compound; case; functional; remark; result
antipolar orthorhombic Pbca Hf₀.₅Zr₀.₅O₂ with a gadolinium cation fraction of 6.25% and a compensating oxygen-vacancy concentration of 1.56% of O sites; in-plane cell vectors of the polar phase's (111) plane scaled by 0% biaxial strain, own orientation of lowest energy, one special quasi-random Hf₁₅Zr₁₅Gd₂O₆₃ cell; r²SCAN+rVV10; -; "average volume per cation 33.74 Å^3; σ_∥ (mean in-plane stress, tensile positive) 0.3 GPa"
wurtzite AlN with Li on 4.17% of the cation sites and V on 4.17% of the cation sites; stress-free, one quasi-random Al44Li2V2N48 cell, uniform polarization reversal through the layered hexagonal structure; r²SCAN+rVV10; -; "V/N_cation at the transition state 19.70 Å^3; c/a ratio in the transition-state geometry 1.309; calculated band gap (at the transition state) 0.60 eV"
wurtzite Al0.67Sc0.33N with Zn on 8.33% of the cation sites and O on 8.33% of the anion sites; stress-free, one quasi-random Al28Sc16Zn4N44O4 cell; r²SCAN+rVV10; -; "average volume per cation 23.10 Å^3; c/a axial ratio 1.506; average internal parameter u 0.4034"
monoclinic HfO₂, space group P21/c, doped with barium (3.12% of cation sites) and containing 1.56% compensating oxygen vacancies; in-plane cell vectors of the polar phase's (111) plane scaled by +1% biaxial strain, own orientation of lowest energy, one special quasi-random Hf₃₁BaO₆₃ cell; r²SCAN+rVV10; -; "average volume per cation 33.02 Å^3; σ_∥ (mean in-plane stress, tensile positive) -5.6 GPa"
polar orthorhombic (Pca21) Hf0.5Zr0.5O2 with S on 3.12% of the anion sites; stress-free, single Hf₁₆Zr₁₆O₆₂S₂ special quasirandom structure, collective polarization reversal through the nonpolar tetragonal intermediate; r²SCAN+rVV10; the tetragonal structure is distorted; "V/N_cation at the transition state 34.89 Å^3; calculated band gap (at the transition state) 3.19 eV"
polar orthorhombic (Pca21) ZrO₂ with Ce on 9.38% of the cation sites; fully relaxed, single Zr₂₉Ce₃O₆₄ SQS; r²SCAN+rVV10; -; "average volume per cation 34.62 Å^3; ⟨δ_polar⟩ of the anions from fluorite sites 0.270 Å"
AlN (wurtzite), In content 41.7% of cation sites; cell relaxed to zero stress, single Al₂₈In₂₀N₄₈ SQS, lowest-energy polarization inversion path found with no imposed uniformity, 48 f.u.; r²SCAN+rVV10; -; "V/N_cation at the transition state 25.20 Å^3; c/a ratio in the transition-state geometry 1.638; calculated band gap (at the transition state) 1.71 eV"
polar orthorhombic (Pca21) Hf0.5Zr0.5O2 with Al on 6.25% of the cation sites and compensating vacancies on 1.56% of the O sites; (111) film at +1% biaxial strain, one quasi-random Hf15Zr15Al2O63 cell, uniform polarization reversal through the tetragonal structure; r²SCAN+rVV10; the tetragonal structure is distorted; "V/N_cation at the transition state 33.74 Å^3; calculated band gap (at the transition state) 4.05 eV"
polar orthorhombic (Pca21) Hf₀.₅Zr₀.₅O₂ with Sc on 6.25% of the cation sites and compensating vacancies on 1.56% of the O sites; (001) film with ε_xx = ε_yy = 0% in the film plane, one Hf₁₅Zr₁₅Sc₂O₆₃ SQS supercell, homogeneous reversal via space group Pbcm, O atoms traversing the cation planes; r²SCAN+rVV10; -; "V/N_cation at the transition state 32.84 Å^3; calculated band gap (at the transition state) 3.85 eV"
polar orthorhombic (Pca21) Hf0.5Zr0.5O2 with Al on 12.5% of the cation sites and F on 6.25% of the anion sites; stress-free, one quasi-random Hf14Zr14Al4O60F4 cell, lowest unconstrained path found for polarization reversal in 32 formula units; r²SCAN+rVV10; a more distorted form of the stress-free polar phase is lower; "V/N_cation at the transition state 33.34 Å^3; calculated band gap (at the transition state) 4.49 eV"
rocksalt-structured AlN with substitutional B at a cation fraction of 16.7%; fully relaxed, single Al₄₀B₈N₄₈ SQS; r²SCAN+rVV10; -; average volume per cation 16.50 Å^3
orthorhombic Pca2_1 Hf₀.₅Zr₀.₅O₂:Ca (3.12% of cation sites) with compensating vacancies on 1.56% and additional uncompensated vacancies on 1.56% of the O sites; no applied stress, Zr₁₆Hf₁₅CaO₆₂ quasirandom supercell (one configuration), homogeneous reversal via polar-spacer layer interchange; r²SCAN+rVV10; -; "V/N_cation at the transition state 33.65 Å^3; calculated band gap (at the transition state) 1.44 eV"